Computed values

Calculations on a (11-20) slab of ordered Sn0.2Ge0.8S0.4Se0.6 (space group R3m, No. 160) (d_slab = 3.9 Å) with hybrid DFT (HSE06) yield a conduction band minimum below the vacuum level of 3.7 eV. With DFT (PBEsol), we obtain for Ge_Al in Hf4NiAl (space group I422, No. 97) (1/4 substitution) a ΔE_sub of -1.4 eV. Calculations on Sn6Ge2TeSe7 (space group I4/mmm) with SG4 yield a computed energy band gap of 0.0 eV. Calculations on a (001) slab of HfCrP (space group Pnma, No. 62) (d_slab = 7.5 Å) with DFT (PBEsol) yield a net magnetic moment μ of 0.0 μB per atom. With AM05, we obtain for Li3Cu2O4 (space group C2/m, No. 12) a net magnetic moment μ of 0.0 μB per atom. With WC, we obtain for Ta_Ca (next to 3 Ga, 7 In and 3 Pt) in ordered CaPtIn1.5Ga0.5 (space group Cm, No. 8) (1/8 substitution) a N(E) within ~0.4 eV of EF of 0.429 states/eV per atom. With hybrid DFT (HSE06), we obtain for a neutral Ba vacancy (3-fold site) in Ba2OFAt (space group C2/m) (30-atom cell) a computed maximum bandgap in the neighbourhood of the Fermi energy of 3.374 eV, a computed gap between the highest occupied and lowest unoccupied levels of 0.532 eV, a net spin magnetization integrated over the cell of 2 μB and a maximum local spin moment of 0.740 μB. With r2SCAN+D3(BJ)-ATM, we obtain for K substituting for Sr in SrRh2B2N (space group I4/mmm) (1 in 5) a N(E) within ~0.4 eV of EF of 0.290 states/eV per atom.